{"formula": "HfZrSi4", "sg": "P-1", "xc": "vdW-DF2", "volume [Å³ per atom]": 18}
{"formula": "(110) Al4V5 surface", "sg": "I4/mmm", "case": "t_film = 18.4 Å", "xc": "HSE", "work function [eV]": 4.7}
{"formula": "Ga4P2AsSb", "sg": "P2221", "case": "silicon substitutional on arsenic, site fraction 1/4", "xc": "GGA-PBEsol", "substitution energy [eV]": 1.2}
{"formula": "Cu3Ag2Pt", "sg": "R3m", "xc": "PET-OMat-S (machine-learned potential)", "energy of formation [eV per atom]": 0.0}
{"formula": "Ag6RbCsTe4", "sg": "C2/m", "xc": "MACE-MPA-0 (machine-learned potential)", "transverse speed of sound in a polycrystal [km/s]": 1.145, "elastic Debye temperature [K]": 111.7}
{"formula": "(110) Cu2LaF6 surface", "sg": "C2/m", "case": "t_film = 3.7 Å", "xc": "r²SCAN", "mean distance to the nearest neighbour [Å]": 2.015, "distance between the film's outermost nuclei [Å]": 2.640, "shortest distance between two atoms [Å]": 1.950}
{"formula": "Hf2CS", "sg": "R3m", "case": "nitrogen substitutional on sulfur, dopant: N, 25%", "xc": "HSE", "density of states within about 0.4 eV of the Fermi level [states/eV per atom]": 0.180}
{"formula": "Sn2Si6C5Ge3", "sg": "Pm", "case": "neutral vacancy on the germanium sublattice (site 3 of 3), simulation box of 32 atoms", "xc": "HSE", "density of states within about 0.4 eV of the Fermi level [states/eV per atom]": 0.110}
{"formula": "Ba3SiO5", "sg": "P-43m", "xc": "HSE", "lattice constant a [Å]": 5.482, "density [g/cm³]": 5.243, "mean distance to the nearest neighbour [Å]": 2.120, "mean distance from O to its nearest neighbour [Å]": 1.863}
{"formula": "(100) ZnSiO3 surface", "sg": "Pnma", "case": "t_film = 9.8 Å", "xc": "HSE", "calculated band gap [eV]": 4.3}
{"formula": "(110) CsCl-type CuGd surface", "case": "t_film = 7.3 Å", "xc": "HSE", "work function [eV]": 3.2}
{"formula": "(100) VTaO5 surface", "sg": "P4/n", "case": "t_film = 13.6 Å", "xc": "sX-LDA", "ionization potential [eV]": 8.8}
{"formula": "(001) Mo8WNb2 surface", "sg": "C2/m", "case": "t_film = 13.6 Å", "xc": "r²SCAN+rVV10", "work function [eV]": 3.8}
{"formula": "Pt2SSe3", "case": "sheet", "xc": "GGA-PBEsol", "remark": "doubtful", "electron affinity [eV]": 4.6}
{"formula": "Zn3Au4Ni", "sg": "P4/mmm", "xc": "r²SCAN", "density of states within about 0.2 eV of the Fermi level [states/eV per atom]": 0.359}
{"formula": "CeH2P2O6", "sg": "P-3m1", "case": "sheet, N = 2 layers", "xc": "HSE06+D3", "cleavage energy [J/m²]": 0.2}
{"formula": "ZrTiNb2N4", "sg": "P3m1", "case": "neutral N vacancy (next to 3 Nb and 3 Zr), 32-atom cell, from the pure elements", "xc": "r²SCAN+SOC", "remark": "doubtful: it includes the strain energy of another functional's geometry", "defect formation energy [eV]": 3.4}
{"formula": "4Ha-NbSe2", "case": "tellurium substitutional on selenium (site 1 of 4), dopant: Te, 4.17%", "xc": "GGA-PBEsol", "density of states within about 0.4 eV of the Fermi level [states/eV per atom]": 0.751}
{"formula": "Ga2Al2Mn3YO12", "sg": "C2/m", "xc": "r²SCAN", "remark": "not the ground state", "energy of formation [eV per atom]": -2.6}
{"formula": "Pt6Cu5Sb", "case": "(001) film, about 12 Å thick (on the ordered crystal's own axes)", "xc": "vdW-DF-C09", "density of states within about 0.2 eV of the Fermi level [states/eV per atom]": 0.454}
{"formula": "TiCu2Rb2Te4", "sg": "C222", "case": "cadmium substitutional on copper (site 2 of 2), site fraction 1/8", "xc": "GGA-PBEsol", "remark": "doubtful: the moment doesn't fit the electron count, so bands are partly filled on this k-mesh", "net spin moment of the cell [μB]": 0.568, "largest spin moment on one atom [μB]": 0.193}
{"formula": "double perovskite Ba2NaO6I", "xc": "DFT-LDA", "shear modulus (Hill average) [GPa]": 57.19, "Young's modulus (Hill average) [GPa]": 143.8, "elastic constant C11 [GPa]": 181.8, "elastic constant C12 [GPa]": 56.90, "elastic constant C44 [GPa]": 53.93, "Poisson's ratio (Hill average)": 0.257}
{"formula": "(11-20) NiPdCo4 surface", "sg": "P-6m2", "case": "t_film = 6.3 Å", "xc": "BEEF-vdW", "work function [eV]": 4.7}
{"formula": "B2 FeSi", "case": "copper substitutional on silicon, site fraction 1/16", "xc": "HSE", "density of states within about 0.4 eV of the Fermi level [states/eV per atom]": 0.144}
{"formula": "Ba2Sr3Ga5Sn", "sg": "P-6m2", "case": "As substituting for Sn, 1 in 4", "xc": "GGA-PBEsol", "remark": "doubtful", "density of states within about 0.4 eV of the Fermi level [states/eV per atom]": 0.349}
{"formula": "YIrPtSi2", "sg": "P4/nmm", "case": "(100) surface, 6.1 Å film", "xc": "optB88-vdW", "calculated band gap [eV]": 0.0}
{"formula": "HgCd5S2Te4", "sg": "P3m1", "case": "arsenic substitutional on tellurium (site 4 of 4), site fraction 1/12", "xc": "r²SCAN", "remark": "doubtful", "net spin moment of the cell [μB]": 0.384, "largest spin moment on one atom [μB]": 0.038}
{"formula": "Rh2LaSi2", "sg": "I4/mmm", "xc": "r²SCAN", "energy of formation [eV per atom]": -1.1}
{"formula": "ThOs2", "sg": "Fd-3m", "case": "Y substituting for Th, 25% Y", "xc": "HSE", "density of states within about 0.4 eV of the Fermi level [states/eV per atom]": 0.618}
{"formula": "MnTi2Se6", "sg": "C2/m", "case": "vanadium substitutional on titanium, site fraction 1/6", "xc": "PBEsol+DMFT", "largest lasting moment of a d shell in the paramagnet [μB]": 3.093, "largest instantaneous moment of a d shell [μB]": 3.335}
{"formula": "Sn2MnO2Cl2", "case": "sheet", "xc": "r²SCAN", "electron affinity [eV]": 3.3}
{"formula": "Cd2MgSe3", "sg": "Cm", "case": "sulfur substitutional on selenium (site 2 of 6), site fraction 1/12", "xc": "PBEsol+D3", "calculated widest gap near the Fermi level [eV]": 1.141, "calculated gap between filled and empty levels [eV]": 1.141}